With r2SCAN-D4//ωB97X-D3(BJ), we obtain for the gas-phase dissociative ionization e⁻ + SiH3CH2SiH2Me → CH3SiH2CH2SiH2 + H⁺ + 2 e⁻ (parent molecule: 1,3-disilabutane) (remark: not checked against measurements) an Eth (thermochemical, 0 K) of 17.30 eV.
Calculations on Au interstitial migration in IGZO [No. 10] (with its cations ordered, path: the lowest for long-range travel along one line, charge +1) with DFT (PBEsol) (remark: depends on the cell's size; a rival form or path lies close; not checked against measurements) yield a ΔP_min, lowest principal value of the transition-state elastic dipole tensor less the orientational average of the ground-state one (P > 0 for expansion) of -14.2 eV, a ΔP2 (ΔP1 ≤ ΔP2 ≤ ΔP3), principal values of the saddle-point elastic dipole minus the orientation-averaged ground-state dipole, positive = expansive of -3.9 eV and a max. principal value of the migration dipole tensor, transition state minus orientational average of the ground state (> 0 for expansion) of 4.3 eV.
With transition-state theory on rev-vdW-DF2//r2SCAN+rVV10, we obtain for bis(2,4-dimethylpentadienyl)ruthenium adsorbed on a full inhibitor layer of acetylacetone (enol) (bound by Hacac + NH2* → C5H7O2* + NH3; 3.4 per nm²) on amorphous Si3N4 with 4.3 NH2 and 4.3 NH per nm² (1.16 nm² cell, gas at 10 Pa) (remark: not checked against measurements; one patch of a glass that a learned potential made; the slab has a lower form; with estimated vibrations) a log10 of the equilibrium fractional coverage of the molecular (non-dissociated) precursor state at 250 °C, ignoring its reactions of -10.0.
With r2SCAN meta-GGA, we obtain for a Ga atom (neighbours O at 1.81, 1.81, 1.86 and 1.92 Å; nearest metal Zn at 2.95 Å; 4.54 Å from the defect) at an O vacancy (charge +1; the missing O was bonded to 2 Ga and 1 Zn; nearest metals Ga at 1.7 Å, Ga at 1.9 Å, Zn at 2.6 Å, Zn at 2.8 Å and Ga at 3.3 Å) in amorphous Ga-Zn oxide (Ga:Zn = 1:1) (remark: a learned potential made the glass; it may ionize in a larger cell; this form is never the stable one in HSE06) an atomic s spin population ρs in the PAW sphere of 0.005 electrons, a spin-up minus spin-down p occupancy of the atom's PAW sphere of 0.005 electrons and a d contribution to the atomic spin moment inside the PAW sphere of 0.001 electrons.